DFT results

Al3B3N3SbP2 (P31m, no. 157), biaxially strained by +1.5% in the (0001) plane by GW (G0W0@HSE06) -> threshold energy for strong absorption (10 per micrometer) 3.642 eV, spectral reflectance at 589 nm 22.63 %, n(589 nm) 2.814, absorption index k at 589 nm 0.027, n(193 nm) 2.647, absorption index k at 193 nm 1.714
CdSnMg2O4 (Pmm2, no. 25) by r2SCAN (remark: doubtful: it includes the strain energy of another functional's geometry) -> formation energy from the elements -1.78 eV/atom
BeAg2SiS4 (P1, no. 1) by HSE06 -> relative energy E_rel (reference: I-4 ordering) 38.91 meV/atom
Ge2Bi2S2Te3 (R3m), -0.8% biaxial strain in the (0001) plane by r²SCAN+rVV10 -> me* 0.25 m₀